DFT results

Q: What does PBEsol give for YNiAl4Ge2 [R-3m]?
A: The resistivity anisotropy ρ_max/ρ_min is 1.92, the electron-phonon resistivity at 300 K along the direction of highest conductivity is 13.03 μΩ·cm, the resistivity of a square wire of width 8 nm at 300 K is 35.0 μΩ·cm, the Drude relaxation time at 300 K is 24.9 fs, the unscreened plasma energy ħω_p calculated with the PBEsol functional is 3.56 eV and the ρph(77 K) from Ziman's resistivity formula is 1.63 μΩ·cm.

Task: estimate the PBEsol result for BaHg [Pm-3m].
Answer: resistivity anisotropy ρ_max/ρ_min 1.00, electron-phonon resistivity at 300 K along the direction of highest conductivity 20.83 μΩ·cm and resistivity of a square wire of width 8 nm at 300 K 31.6 μΩ·cm